1. tetragonal FePt4 (space group I4/m): MEAM (force field) lowest optical phonon at the zone centre (negative if imaginary) 108.4 cm⁻¹
2. orthorhombic BaCuGa2(001) (space group Cmcm), 3.5 Å thin film: hybrid DFT (HSE06) work function 3.61 eV
3. monoclinic PbSnSSe (space group Cm), neutral Se vacancy (V_{Se}) (site 2 of 2), 36 atoms per supercell, pure elements as reference: PET-OMAD-S (machine-learned potential) formation energy 2.00 eV
4. monoclinic CoCu2Al (space group C2/m): DFT (r2SCAN) lattice constant a 8.882 Å, lattice constant b 2.719 Å, lattice constant c 4.111 Å, density 7.513 g/cm³, mean distance to the nearest neighbour 2.453 Å, β of the conventional cell 108.5 °
5. Ir5Co4 (space group I4/mmm), neutral C interstitial, 27-atom cell, from the pure elements: DFT (r2SCAN) (remark: not the ground state) formation energy 1.02 eV
6. WMnFeAl (space group F-43m), (110) surface, 6.2 Å film: SOGGA net magnetic moment 0.45 μB/atom
7. orthorhombic Ge5Si2C (space group Cmm2), neutral C vacancy (V_{C}), 32-atom host supercell: r2SCAN+SOC (remark: doubtful: a label or description may not fit the structure that was computed) density of states within about 0.4 eV of the Fermi level 0.172 states/eV per atom
8. Mg3PdZn (space group C2/m), (001) surface, 11.3 Å film: hybrid DFT (HSE06) work function 3.64 eV